Calculated properties

When C26H8F2N4S4 [No. 2] is calculated with r2SCAN+rVV10, the formation energy is 0.12 eV per atom.